Calculations on TlSe-type In₀.₅Ga₀.₅Se (initialized in the P4/ncc phase) with SCAN (remark: doubtful: it includes the strain energy of another functional's geometry) yield a ΔE relative to I4/mcm of -45.84 meV atom⁻¹.

With LDA, we obtain for SiS2 in Pa-3 a ΔE relative to I4/mcm of 272.4 meV atom⁻¹.

Calculations on Hf2Si in P-62m with RPA@r2SCAN yield a ΔE relative to I4/mcm of 74.73 meV atom⁻¹.

With PBEsol, we obtain for hexagonal AgCa₂ in #189 a ΔE relative to I4/mcm of 2.04 meV atom⁻¹.